{"compound": "trigonal Sb4Se4BrCl3", "space_group": "P3m1, no. 156", "system": "-3.6% [1-100] uniaxial strain", "method": "r²SCAN+D3(BJ)", "volume [Å³ per atom]": 28.5}
{"compound": "tetragonal ordered Mg3In0.5Al0.5", "space_group": "P4/mmm, no. 123", "method": "PET-MAD-S 1.6 (machine-learned potential)", "volume [Å³ per atom]": 21.4}
{"compound": "SrYNO", "space_group": "P4/mmm", "method": "MACE-MPA-0 (machine-learned potential)", "volume [Å³ per atom]": 16.1}
{"compound": "tetragonal Ni2CuAl intermetallic", "space_group": "P4/mmm, no. 123", "method": "PET-OMat-S (machine-learned potential)", "volume [Å³ per atom]": 11.5}
{"compound": "orthorhombic TiAlMoNi intermetallic", "space_group": "Cmm2, no. 35", "method": "DFT-HSE06", "volume [Å³ per atom]": 14.0}
{"compound": "hexagonal VZn2 intermetallic", "space_group": "P6/mmm, no. 191", "method": "DFT-r2SCAN", "remark": "not the ground state; doubtful", "volume [Å³ per atom]": 13.6}
{"compound": "tetragonal B4CO4", "space_group": "I-4, no. 82", "method": "DFT-r2SCAN", "volume [Å³ per atom]": 6.7}
{"compound": "tetragonal Ta4AlW5 intermetallic", "space_group": "P4/mmm, no. 123", "system": "+1% isotropic strain within the (001) plane", "method": "EAM (force field)", "volume [Å³ per atom]": 17.0}
{"compound": "Ca2SbN3", "space_group": "C2/c", "method": "PET-OMat-S+D3(BJ) (machine-learned potential)", "volume [Å³ per atom]": 15.9}
{"compound": "Sc3ZnO", "space_group": "Pm-3m", "method": "HSEsol", "volume [Å³ per atom]": 16.0}
{"compound": "LaIrH6", "space_group": "R-3m", "method": "r²SCAN+D3(BJ)", "volume [Å³ per atom]": 9.2}
{"compound": "tetragonal rubidium barium platinum oxide Rb2BaPtO4", "space_group": "I-4m2, no. 119", "method": "AM05", "volume [Å³ per atom]": 18.7}